When Co migration by the vacancy mechanism in Mo3Si (Pm-3n) (on Mo's site, paired with a vacancy of Mo) is calculated with PBEsol on r2SCAN geometries, the magnetic moment of Co (at the transition state) is 0 μB.
We ran RPBE on rescaled PBEsol geometries on cobalt as a solute on the (111) face of iridium (Fm-3m) (substitutional Co in the topmost Ir layer at the base of a close-packed step (type B, triangular microfacet), Co–Co spacing 8.1 Å along the step, unreconstructed vicinal (332) with 12.5 Å terraces) and found that its magnetic moment of Co is 1.6 μB.